atomic F on the Al-terminated θ-CuAl2(001) surface, lowest-energy site at a coverage of 1.4 F/nm² by rev-vdW-DF2 (remark: not fully relaxed) -> maximum host-atom displacement Δr_max 0.43 Å, energy cost of distorting the host lattice 0.15 eV